1. NbPt2 (Fmmm): PBEsol+DMFT calculated VBM–CBM gap 0.00 eV
2. Ga3TeSeS (Cm, no. 8): MS1 calculated VBM–CBM gap 1.36 eV
3. RhSn2, thin (101)-oriented layer, ~11 Å thick, outermost Sn replaced by Ge: MS-PBEl calculated VBM–CBM gap 0.00 eV
4. (100)-oriented Ti6C2N surface (P4_2/mnm, no. 136), d_slab = 5.0 Å: HISS calculated VBM–CBM gap 0.00 eV
5. Y4N2Br5Cl (Cm): PBEsol calculated VBM–CBM gap 1.83 eV
6. Hf2CN (I4_1/amd, no. 141): PBEsol calculated VBM–CBM gap 0.00 eV
7. Mg2Ru2P (P4/mbm), (100) surface, 12.0 Å film: rMGGAC calculated VBM–CBM gap 0.00 eV
8. (11-20)-oriented BaBePH surface (P3m1, no. 156), d_slab = 9.9 Å: vdW-DF3-opt1 calculated VBM–CBM gap 1.32 eV